Q: What does DFT-PBEsol give for SnSiO4 (space group Pc)?
A: The volume is 15.1 A^3/atom.

Task: estimate the DFT-PBEsol result for HfNb3N4 (space group R-3m) (at 8 GPa).
Answer: N(E) within ~0.2 eV of EF 0.382 states/eV per atom

Task: estimate the DFT-PBE result for Hf2ZrNbO8 (space group Pmm2) (+2.4% uniaxial strain along [001]) (remark: doubtful).
Answer: N(E) within ~0.4 eV of EF 0.262 states/eV per atom

Task: estimate the BLYP result for a 2D form of CdMoO6Te.
Answer: E_vac − E_VBM 7.88 eV

Task: estimate the DFT (LDA) result for PdSe2 (space group Pa-3).
Answer: N(E) within ~0.4 eV of EF 0.562 states/eV per atom

Q: What does DFT-PBE give for Ba2O6PbZr (space group Fm-3m)?
A: The theoretical band gap Eg is 2.33 eV.

Task: estimate the DFT-PBEsol result for A15 Mo3Os (-1.2% (001) biaxial strain).
Answer: lowest ω_opt(Γ) (< 0 if imaginary) 90.21 cm-1

Q: What does DFT-HSE06 give for ordered In0.5Al0.5P0.5As0.5 (space group Pmm2)?
A: The theoretical direct gap Eg,dir is 1.919 eV.

Task: estimate the DFT-PBE result for Ag3Cr2Mg4 (space group C2/m).
Answer: maximum site-projected spin moment 3.770 μB

Task: estimate the DFT-PBEsol result for inverse perovskite InNSc3 (ε_biax = -4.5% in the (001) plane, all other strains zero).
Answer: N(E) within ~0.2 eV of EF 0.411 states/eV per atom, strain energy per atom 72.55 meV atom⁻¹ and average in-plane stress (σxx + σyy)/2 (tensile > 0) -16.81 GPa

Task: estimate the PBE+D3(BJ) result for SnGeSi2O8 (space group C2) (+1.6% uniaxial strain along [100]).
Answer: hole effective mass (harmonic mean over directions) 2.762 m_e

As measured, CaSnO3 (orthorhombic perovskite, Pnma) has a band gap of 4.4 eV.
Q: What does DFT-HSE06 give for cubic perovskite CaSnO3 (space group Pm-3m)?
A: The theoretical band gap Eg is 3.01 eV.